wurtzite ZnO, boron atom occupying a zinc lattice site, q = +1, defect density 1×10²⁰ cm⁻³, without phonon-carrier scattering; PBEsol (partly with r2SCAN force constants) + T-matrix and Boltzmann transport (remark: the same calculation in r2SCAN missed its lab check on dopants that give free carriers; the longest shear waves are probably too slow); mode-averaged phonon scattering rate at 0.5 THz due solely to defect-induced mass disorder 0.0085 ns⁻¹; mode-averaged phonon scattering rate at 1 THz due solely to defect-induced mass disorder 0.12 ns⁻¹
cubic BAs (F-43m, cubic), oxygen atom occupying an arsenic lattice site, 1E20 defects/cm3 of charge +1, O relaxes away from the ideal site, phonon scattering by carriers not included; r2SCAN + T-matrix and Boltzmann transport (remark: this method missed its lab check on dopants that give free carriers); mode-averaged phonon scattering rate at 1.5 THz due solely to defect-induced mass disorder 0.13 ns⁻¹; mode-averaged phonon scattering rate at 2 THz due solely to defect-induced mass disorder 0.40 ns⁻¹; mode-averaged phonon scattering rate at 3 THz due solely to defect-induced mass disorder 1.9 ns⁻¹; mode-averaged phonon scattering rate at 4 THz due solely to defect-induced mass disorder 6.4 ns⁻¹; mode-averaged phonon scattering rate at 6 THz due solely to defect-induced mass disorder 37 ns⁻¹; mode-averaged phonon scattering rate at 8 THz due solely to defect-induced mass disorder 60 ns⁻¹
periclase (MgO), beryllium atom occupying a magnesium lattice site, neutral charge state, relaxed off-site Be, defect density 1e20 cm^-3; PBEsol (partly with r2SCAN force constants) + T-matrix and Boltzmann transport (remark: the same calculation in r2SCAN missed its lab check); mode-averaged phonon scattering rate at 2 THz due solely to defect-induced mass disorder 0.037 ns⁻¹; mode-averaged phonon scattering rate at 3 THz due solely to defect-induced mass disorder 0.19 ns⁻¹; mode-averaged phonon scattering rate at 4 THz due solely to defect-induced mass disorder 0.58 ns⁻¹; mode-averaged phonon scattering rate at 6 THz due solely to defect-induced mass disorder 2.9 ns⁻¹; mode-averaged phonon scattering rate at 8 THz due solely to defect-induced mass disorder 11 ns⁻¹; mode-averaged phonon scattering rate at 12 THz due solely to defect-induced mass disorder 15 ns⁻¹
zinc-blende Ge0.5Si0.5, phosphorus atom occupying a silicon lattice site, ordered structure, +1 charge state, defect concentration 1×10²⁰ cm⁻³, electron-phonon scattering neglected; r2SCAN + T-matrix and Boltzmann transport (remark: this method missed its lab check on dopants that give free carriers; the real, disordered material conducts heat much less well); mode-averaged phonon scattering rate at 0.5 THz due solely to defect-induced mass disorder 1.5e-05 ns⁻¹; mode-averaged phonon scattering rate at 1 THz due solely to defect-induced mass disorder 0.00026 ns⁻¹; mode-averaged phonon scattering rate at 1.5 THz due solely to defect-induced mass disorder 0.0015 ns⁻¹; mode-averaged phonon scattering rate at 2 THz due solely to defect-induced mass disorder 0.0062 ns⁻¹; mode-averaged phonon scattering rate at 3 THz due solely to defect-induced mass disorder 0.077 ns⁻¹; mode-averaged phonon scattering rate at 4 THz due solely to defect-induced mass disorder 0.080 ns⁻¹
3C-SiC (F-43m, cubic), molybdenum atom occupying a carbon lattice site, 1E20 defects/cm3 of charge +2, Mo relaxes away from the ideal site, phonon scattering by carriers not included; HSE06 (partly with r2SCAN force constants) + T-matrix and Boltzmann transport (remark: the same calculation in r2SCAN missed its lab check on dopants that give free carriers; from a small supercell, whose images affect the defect strongly); mode-averaged phonon scattering rate at 2 THz due solely to defect-induced mass disorder 0.72 ns⁻¹; mode-averaged phonon scattering rate at 3 THz due solely to defect-induced mass disorder 5.3 ns⁻¹; mode-averaged phonon scattering rate at 4 THz due solely to defect-induced mass disorder 31 ns⁻¹; mode-averaged phonon scattering rate at 6 THz due solely to defect-induced mass disorder 350 ns⁻¹; mode-averaged phonon scattering rate at 8 THz due solely to defect-induced mass disorder 95 ns⁻¹; mode-averaged phonon scattering rate at 12 THz due solely to defect-induced mass disorder 67 ns⁻¹
Si-I, substitutional tellurium, q = +2, defect density 1×10²⁰ cm⁻³, without phonon-carrier scattering; r2SCAN + T-matrix and Boltzmann transport (remark: this method missed its lab check on dopants that give free carriers); mode-averaged phonon scattering rate at 1 THz due solely to defect-induced mass disorder 0.40 ns⁻¹; mode-averaged phonon scattering rate at 1.5 THz due solely to defect-induced mass disorder 2.8 ns⁻¹; mode-averaged phonon scattering rate at 2 THz due solely to defect-induced mass disorder 17 ns⁻¹; mode-averaged phonon scattering rate at 3 THz due solely to defect-induced mass disorder 330 ns⁻¹; mode-averaged phonon scattering rate at 4 THz due solely to defect-induced mass disorder 88 ns⁻¹; mode-averaged phonon scattering rate at 6 THz due solely to defect-induced mass disorder 63 ns⁻¹
ZB InAs, fluorine atom occupying an arsenic lattice site, 1×10²⁰ cm⁻³ neutral defects, fluorine relaxed off-site into a vacancy–interstitial-like configuration; PBEsol (partly with r2SCAN force constants) + T-matrix and Boltzmann transport (remark: the same calculation in r2SCAN missed its lab check; the host's gap nearly or wholly closes in this functional; rough, as an atom is too loosely held to be harmonic); mode-averaged phonon scattering rate at 0.5 THz due solely to defect-induced mass disorder 0.017 ns⁻¹; mode-averaged phonon scattering rate at 1 THz due solely to defect-induced mass disorder 0.41 ns⁻¹; mode-averaged phonon scattering rate at 1.5 THz due solely to defect-induced mass disorder 6.1 ns⁻¹; mode-averaged phonon scattering rate at 2 THz due solely to defect-induced mass disorder 7.3 ns⁻¹
C (Fd-3m, cubic), substitutional zinc, q = +1, S = 3/2, without phonon–carrier scattering, n_def = 1×10²⁰ cm⁻³; HSE06 (partly with r2SCAN force constants) + T-matrix and Boltzmann transport (remark: the same calculation in r2SCAN missed its lab check on dopants that give free carriers; leaves out scattering by the defect's spin or reorientation; from a small supercell, whose images affect the defect strongly); mode-averaged phonon scattering rate at 4 THz due solely to defect-induced mass disorder 1.0 ns⁻¹; mode-averaged phonon scattering rate at 6 THz due solely to defect-induced mass disorder 8.4 ns⁻¹; mode-averaged phonon scattering rate at 8 THz due solely to defect-induced mass disorder 62 ns⁻¹; mode-averaged phonon scattering rate at 12 THz due solely to defect-induced mass disorder 320 ns⁻¹; mode-averaged phonon scattering rate at 16 THz due solely to defect-induced mass disorder 83 ns⁻¹; mode-averaged phonon scattering rate at 24 THz due solely to defect-induced mass disorder 74 ns⁻¹
monoclinic Ga2O3, tin atom occupying a gallium lattice site, octahedral Ga position, defect charge +1, N_defect = 1 x 10^20 cm^-3, carrier scattering of phonons omitted; r2SCAN + T-matrix and Boltzmann transport (remark: this method missed its lab check on dopants that give free carriers); mode-averaged phonon scattering rate at 1.5 THz due solely to defect-induced mass disorder 0.25 ns⁻¹; mode-averaged phonon scattering rate at 2 THz due solely to defect-induced mass disorder 1.1 ns⁻¹; mode-averaged phonon scattering rate at 3 THz due solely to defect-induced mass disorder 9.9 ns⁻¹; mode-averaged phonon scattering rate at 4 THz due solely to defect-induced mass disorder 26 ns⁻¹; mode-averaged phonon scattering rate at 6 THz due solely to defect-induced mass disorder 15 ns⁻¹
c-BP, gallium atom occupying a boron lattice site, N_defect = 1E+20 cm-3, zero defect charge; r2SCAN + T-matrix and Boltzmann transport (remark: this method missed its lab check); mode-averaged phonon scattering rate at 1.5 THz due solely to defect-induced mass disorder 0.14 ns⁻¹; mode-averaged phonon scattering rate at 2 THz due solely to defect-induced mass disorder 0.48 ns⁻¹; mode-averaged phonon scattering rate at 3 THz due solely to defect-induced mass disorder 3.5 ns⁻¹; mode-averaged phonon scattering rate at 4 THz due solely to defect-induced mass disorder 20 ns⁻¹; mode-averaged phonon scattering rate at 6 THz due solely to defect-induced mass disorder 250 ns⁻¹; mode-averaged phonon scattering rate at 8 THz due solely to defect-induced mass disorder 85 ns⁻¹
zinc-blende InP (F-43m), Bi on P's site, neutral, 1e20 defects/cm³; HSE06 (partly with r2SCAN force constants) + T-matrix and Boltzmann transport (remark: the same calculation in r2SCAN missed its lab check); mode-averaged phonon scattering rate at 0.5 THz due solely to defect-induced mass disorder 0.12 ns⁻¹; mode-averaged phonon scattering rate at 1 THz due solely to defect-induced mass disorder 3.9 ns⁻¹; mode-averaged phonon scattering rate at 1.5 THz due solely to defect-induced mass disorder 75 ns⁻¹; mode-averaged phonon scattering rate at 2 THz due solely to defect-induced mass disorder 32 ns⁻¹; mode-averaged phonon scattering rate at 3 THz due solely to defect-induced mass disorder 16 ns⁻¹
α-Al2O3 (R-3c, rhombohedral), chromium atom occupying an aluminum lattice site, charge q = 0, 2S = 3, n_def = 1×10²⁰ cm⁻³; r2SCAN + T-matrix and Boltzmann transport (remark: this method missed its lab check; leaves out scattering by the defect's spin or reorientation); mode-averaged phonon scattering rate at 2 THz due solely to defect-induced mass disorder 0.066 ns⁻¹; mode-averaged phonon scattering rate at 3 THz due solely to defect-induced mass disorder 0.40 ns⁻¹; mode-averaged phonon scattering rate at 4 THz due solely to defect-induced mass disorder 1.7 ns⁻¹; mode-averaged phonon scattering rate at 6 THz due solely to defect-induced mass disorder 25 ns⁻¹; mode-averaged phonon scattering rate at 8 THz due solely to defect-induced mass disorder 63 ns⁻¹; mode-averaged phonon scattering rate at 12 THz due solely to defect-induced mass disorder 31 ns⁻¹
ZnInGaO4 (R3m, rhombohedral), niobium atom occupying a zinc lattice site, ordered structure, +3 charge state, defect concentration 1×10²⁰ cm⁻³, electron-phonon scattering neglected; HSE06 (partly with r2SCAN force constants) + T-matrix and Boltzmann transport (remark: the same calculation in r2SCAN missed its lab check on dopants that give free carriers; the real, disordered material conducts heat much less well); mode-averaged phonon scattering rate at 0.5 THz due solely to defect-induced mass disorder 0.00086 ns⁻¹; mode-averaged phonon scattering rate at 1 THz due solely to defect-induced mass disorder 0.015 ns⁻¹; mode-averaged phonon scattering rate at 1.5 THz due solely to defect-induced mass disorder 0.093 ns⁻¹; mode-averaged phonon scattering rate at 2 THz due solely to defect-induced mass disorder 0.44 ns⁻¹; mode-averaged phonon scattering rate at 3 THz due solely to defect-induced mass disorder 6.2 ns⁻¹; mode-averaged phonon scattering rate at 4 THz due solely to defect-induced mass disorder 18 ns⁻¹
wurtzite AlN (P63mc), Pt on Al's site, charge -3, Pt relaxed off the site, no free-carrier scattering, 1e20 defects/cm³; r2SCAN + T-matrix and Boltzmann transport (remark: this method missed its lab check on dopants that give free carriers); mode-averaged phonon scattering rate at 2 THz due solely to defect-induced mass disorder 8.6 ns⁻¹; mode-averaged phonon scattering rate at 3 THz due solely to defect-induced mass disorder 170 ns⁻¹; mode-averaged phonon scattering rate at 4 THz due solely to defect-induced mass disorder 520 ns⁻¹; mode-averaged phonon scattering rate at 6 THz due solely to defect-induced mass disorder 85 ns⁻¹; mode-averaged phonon scattering rate at 8 THz due solely to defect-induced mass disorder 56 ns⁻¹; mode-averaged phonon scattering rate at 12 THz due solely to defect-induced mass disorder 76 ns⁻¹
wurtzite GaN, erbium atom occupying a gallium lattice site, N_defect = 1E+20 cm-3, zero defect charge; HSE06 (partly with r2SCAN force constants) + T-matrix and Boltzmann transport (remark: the same calculation in r2SCAN missed its lab check; from a small supercell, whose images affect the defect strongly); mode-averaged phonon scattering rate at 1 THz due solely to defect-induced mass disorder 0.095 ns⁻¹; mode-averaged phonon scattering rate at 1.5 THz due solely to defect-induced mass disorder 0.57 ns⁻¹; mode-averaged phonon scattering rate at 2 THz due solely to defect-induced mass disorder 2.4 ns⁻¹; mode-averaged phonon scattering rate at 3 THz due solely to defect-induced mass disorder 37 ns⁻¹; mode-averaged phonon scattering rate at 4 THz due solely to defect-induced mass disorder 96 ns⁻¹; mode-averaged phonon scattering rate at 6 THz due solely to defect-induced mass disorder 32 ns⁻¹
zinc-blende GaP (F-43m), W on Ga's site, charge -1, no free-carrier scattering, 1e20 defects/cm³; HSE06 (partly with r2SCAN force constants) + T-matrix and Boltzmann transport (remark: the same calculation in r2SCAN missed its lab check on dopants that give free carriers; from a small supercell, whose images affect the defect strongly); mode-averaged phonon scattering rate at 0.5 THz due solely to defect-induced mass disorder 0.025 ns⁻¹; mode-averaged phonon scattering rate at 1 THz due solely to defect-induced mass disorder 0.57 ns⁻¹; mode-averaged phonon scattering rate at 1.5 THz due solely to defect-induced mass disorder 6.1 ns⁻¹; mode-averaged phonon scattering rate at 2 THz due solely to defect-induced mass disorder 87 ns⁻¹; mode-averaged phonon scattering rate at 3 THz due solely to defect-induced mass disorder 42 ns⁻¹
β-Si3N4, iron atom occupying a silicon lattice site, q = -1, S = 5/2, without phonon–carrier scattering, n_def = 1×10²⁰ cm⁻³; r2SCAN + T-matrix and Boltzmann transport (remark: this method missed its lab check on dopants that give free carriers; leaves out scattering by the defect's spin or reorientation; this method makes the pure crystal's conductivity far too high); mode-averaged phonon scattering rate at 2 THz due solely to defect-induced mass disorder 0.14 ns⁻¹; mode-averaged phonon scattering rate at 3 THz due solely to defect-induced mass disorder 1.0 ns⁻¹; mode-averaged phonon scattering rate at 4 THz due solely to defect-induced mass disorder 2.9 ns⁻¹; mode-averaged phonon scattering rate at 6 THz due solely to defect-induced mass disorder 29 ns⁻¹; mode-averaged phonon scattering rate at 8 THz due solely to defect-induced mass disorder 46 ns⁻¹; mode-averaged phonon scattering rate at 12 THz due solely to defect-induced mass disorder 34 ns⁻¹